Mg2Zn3S5 (space group R3m), (11-20) surface, 3.9 Å film / PBEsol / ionization potential (IP) 6.30 eV
wurtzite zinc(II) selenide(10-10) surface (space group No. 186), 10.4 Å slab / LDA / ionization potential (IP) 5.85 eV [lab value: ZnSe (F-43m): ionisation energy 6.7 eV (sum of band gap and electron affinity)]